Calculated properties

1. aluminium arsenide, +1% biaxial strain in the (001) plane: GFN1-xTB (tight binding) elastic strain energy 0.985 meV per atom, average in-plane stress (tensile positive) 0.722 GPa
2. Cu5CoSn2 [Pmm2], at 10 GPa: PET-MAD-S 1.6 (machine-learned potential) V/N 12.7 Å3/atom
3. GaBAl4N6 [Cm]: PET-MAD-S 1.6 (machine-learned potential) lowest zone-center optical phonon frequency (negative if imaginary) -216.7 cm⁻¹
4. In2CTe [R3m]: GGA-PBE lowest zone-center optical phonon frequency (negative if imaginary) 55.54 cm⁻¹